DFT results

* amorphous indium zinc oxide with an atomic In:Zn ratio of 5:1, O atom (bonded to 2 In and 1 Zn; to 3 In without the defect; 1.56 Å from the defect) at interstitial H (charge -1; as a hydroxyl; nearest metals In at 2.6 Å, In at 2.7 Å, In at 2.7 Å, In at 3.0 Å and In at 3.1 Å): HSE06 on r2SCAN geometries (remark: such values missed their lab check; a learned potential made the glass; it may ionize in a larger cell; metals trap two of the electrons, and in HSE06 such forms are almost never as stable as charge +1; includes a lasting rearrangement of the glass) quadrupole coupling C_Q of ¹⁷O 1.91 MHz
* Br-terminated Si(100)-(2×1) (one Br per dimer atom), one impact of a neutral 50 eV Ar atom, incident along the surface normal, aim point 0.1 Å from the topmost Si, trajectory 0.77 Å from Br (2.1 Å above the top) and 0.10 Å from a top Si, T = 0 K, depth measured down from the topmost host atom (negative above): r2SCAN molecular dynamics (remark: one trajectory, not a mean) kinetic energy of the slab (at 24.8 fs) 19.03 eV, kinetic energy of the slab (at 31.5 fs) 24.90 eV, kinetic energy of the slab (at 56.5 fs) 39.00 eV, kinetic energy of the slab (at 83.8 fs) 27.62 eV, kinetic energy of the slab (at 118.8 fs) 25.07 eV, kinetic energy of the slab (at 148.8 fs) 17.26 eV
* Ir(CH₂CHCH)(ads) → Ir(ads) + CH₂CHCH(ads) on IrSi(011) (b < a < c), Si termination, Si precoverage 15.3 nm⁻², slab cell with a surface area of 1.57 nm²: rev-vdW-DF2 (remark: the surface itself rearranges; the layer is metastable; the barrier may be too low, as DFT didn't follow the whole path) Ir-C distance in the transition state (breaking bond) 3.32 Å, magnitude of the transition state's imaginary frequency (rigid slab) 48 cm-1, net Bader charge on the adsorbate in the transition state -2.41 e
* InAlP₂ (P-4m2, no. 115), Rh atom occupying an In lattice site, atoms exchanged with reservoirs of the pure elements: r2SCAN with HSE06 band edges (remark: not checked against measurements) formation energy with Fermi level in mid gap 1.68 eV, most stable charge with Fermi level in mid gap 0.00 e
* amorphous gallium zinc oxide with an atomic Ga:Zn ratio of 1:5, O atom (bonded to 1 Ga and 3 Zn; 3.51 Å from the defect) at interstitial H (charge -1; as a hydroxyl; nearest metals Ga at 2.4 Å, Zn at 2.6 Å, Zn at 2.7 Å, Zn at 2.8 Å and Zn at 2.8 Å): r2SCAN (remark: such values missed their lab check; a learned potential made the glass; metals trap two of the electrons, and in HSE06 such forms are almost never as stable as charge +1; includes a lasting rearrangement of the glass; the sign means little, as η is near 1) quadrupole coupling C_Q of ¹⁷O -2.66 MHz, field-gradient asymmetry η 0.97
* alpha-quartz silica (P3₂21, no. 154), Sn atom occupying a Si lattice site next to an interstitial Cu atom, charge +2, spin 1/2, about C1 symmetry, nucleus: O with 2 Si at 1.62 to 1.65 Å, 2.58 Å from the atom with the most spin: r2SCAN on HSE06 geometries (remark: in a test radical the isotropic part was over 25% off the all-electron value) isotropic ¹⁷O hyperfine coupling a -10.6 MHz, axial ¹⁷O hyperfine coupling b (A∥ = a + 2b) -3.10 MHz
* a shorted capacitor of tetragonal (P42/nmc) ZrO2 (100) between Ru(0001) electrodes, 8 cation planes thick, clamped to the polar phase's lattice, pseudocubic indices, fourfold axis in the plane along the polar phase's long axis, hcp Ru strained to fit the film, abrupt single-domain model: r2SCAN+rVV10 (remark: not checked against measurements) lower principal strain of the electrode to fit the film (positive if tensile) -5.5 %, higher principal strain of the electrode to fit the film (positive if tensile) 3.2 %
* hydroxylated monoclinic ZrO₂(-111) surface (4.5 bridging OH/nm²), Co atom (in C12H10Co2O6; bonded to 6 C and Co) of reacted dicobalt hexacarbonyl tert-butylacetylene (rearranged), surface coverage 0.75 nm⁻²: HSE06 ΔSCF on r2SCAN+rVV10 geometries (remark: not checked against measurements; other products may be lower; less sure for a transition metal in a compound) core-level Co 2p3/2 binding-energy shift (relative to Co bonded to 5 C and Co in gaseous CCTBA) -0.82 eV
* NH2 adsorbed on Ir(211) precovered with 1.6 (MeCp) per nm², 1.82 nm² cell: rev-vdW-DF2 (remark: this method missed its lab check on clean surfaces; the clean surface's cell may differ in width) change in adsorption energy from the clean surface (positive if weaker) 0.18 eV
* amorphous gallium zinc oxide with an atomic Ga:Zn ratio of 2:1, O atom (bonded to 4 Ga; 2.92 Å from the defect) at an O vacancy holding two H (charge +2; as one H on metal and a hydroxyl; the missing O was bonded to 2 Ga and 1 Zn; nearest metals Ga at 1.8 Å, Ga at 1.9 Å, Zn at 3.2 Å, Ga at 3.4 Å and Ga at 3.5 Å): r2SCAN (remark: such values missed their lab check; a learned potential made the glass) quadrupole coupling C_Q of ¹⁷O -1.59 MHz, field-gradient asymmetry η 0.42
* non-crystalline In–Ga–Zn oxide with [In]:[Ga]:[Zn] = 1:3:6, Ga atom (bonded to 5 O; 3.43 Å from the defect) at interstitial H (charge +1; as a hydroxyl; nearest metals Zn at 2.4 Å, Zn at 2.4 Å, Zn at 2.5 Å, In at 2.8 Å and Ga at 2.8 Å): r2SCAN (remark: not checked against measurements; a learned potential made the glass; includes a lasting rearrangement of the glass; without the cell's charged background, about 0.2 eV higher per unit of positive charge; with the core hole its sign may differ) initial-state Ga 1s binding-energy shift (relative to its element's mean in the defect-free film) -0.17 eV, initial-state Ga 1s binding-energy shift (relative to the same atom without the defect) 0.17 eV
* trisilylamine adsorbed on bare monoclinic HfO2(001), coverage 0.95 per nm², reacted: split into Si3NH8 (on Hf and O) and H (on Hf), 1 Si-H bond opened: r2SCAN+rVV10 (remark: not checked against measurements; the surface is metastable, as it has a lower form; other products may be lower) reactive adsorption energy from the gas (negative if exothermic) -2.80 eV
* rhodium aluminide (Pm-3m, no. 221), Na atom occupying an Al lattice site: r2SCAN (remark: not checked against measurements) solution energy (against bulk Na and bulk Al) 2.31 eV
* W (Pm-3n), Fe on W's site, the lowest of the inequivalent sites: RPBE on r2SCAN geometries (remark: not checked against measurements) solution energy (against bulk Fe) 0.42 eV
* gas-phase ligand exchange between TiH₂I₂ and BH₃ to form TiH₃I and BH₂I: ωB97X-D3(BJ) reaction entropy at 298 K and 1 bar 11.7 J/(mol K), zero-point contribution to the reaction enthalpy -3.7 kJ/mol
* amorphous indium gallium oxide with an atomic In:Ga ratio of 3:1, In atom (bonded to 5 O; to 6 O without the defect; 2.92 Å from the defect) at two interstitial H from a split H2 (charge 0; as one H on metal and a hydroxyl; the metals nearest to either H are In at 1.9 Å, In at 2.4 Å, Ga at 2.4 Å, In at 2.5 Å and In at 2.9 Å): LAK on r2SCAN geometries (remark: such values missed their lab check, which had only other elements; a learned potential made the glass) quadrupole coupling C_Q of ¹¹⁵In 227 MHz